r²SCAN molecular dynamics run on α-cristobalite SiO2(101) with 4.9 Si-H per nm², recoil ejection of O from the surface, kick along the outward normal to the O atom, which has 2 O-Si bonds to the surface and lies 1.34 Å below the highest atom, 1.63 nm² cell at 0 K (remark: not checked against measurements) finished: outward kinetic energy left to the O once it has escaped (estimated after a recoil of 12.53 eV) = 0.18 eV, outward kinetic energy left to the O once it has escaped (estimated after a recoil of 13.62 eV) = 1.85 eV